formula	symmetry	method	result
Zr6RuIn2	P-62m, #189	DFT (r2SCAN)	elastic modulus c11 159 GPa; elastic modulus c12 82.4 GPa; elastic modulus c13 74.1 GPa; elastic modulus c33 159 GPa; elastic modulus c44 51.7 GPa
cobalt(II) perchlorate (Co(ClO4)2)	R-3, #148	r2SCAN+rVV10	elastic modulus c11 64.4 GPa; elastic modulus c12 15.1 GPa; elastic modulus c13 12.0 GPa; elastic modulus c33 31.0 GPa; elastic modulus c44 23.2 GPa; elastic modulus c14 -1.0 GPa
LaY2Mg3RhIr2	Amm2	DFT (r2SCAN)	elastic modulus c11 126 GPa; elastic modulus c12 73.8 GPa; elastic modulus c13 78.9 GPa; elastic modulus c22 131 GPa; elastic modulus c23 62.4 GPa; elastic modulus c33 120 GPa
TiZn7	Fm-3m, #225	DFT (r2SCAN)	elastic modulus c11 122 GPa; elastic modulus c12 84.2 GPa; elastic modulus c44 50.5 GPa